First-principles data

| Compound | System | Theory | Remark | Core-level Hf 4f7/2 binding energy (from the vacuum level of the adsorbate-free surface, calibrated to one measured line) [eV] |
|---|---|---|---|---|
| monoclinic HfO2(001) after amination, with bridge-bonded NH2 at 3.8 nm⁻² and bridge-bonded OH at 3.8 nm⁻² | surface Hf atom (bonded to 6 O, and to F of the adsorbate; 1.6 Å below the adsorbate-free surface's top heavy atom) beside reacted NF3 (split into F2N (on N) and F (on Hf)), adsorbate coverage of 0.95 per nm² | HSE06 ΔSCF on r2SCAN+rVV10 geometries | its lab check passed, but had no case like this; the surface is metastable, as it has a lower form; its calibration, in a metal, may not carry over; other products may be lower; less sure for a transition metal in a compound | 21.00 |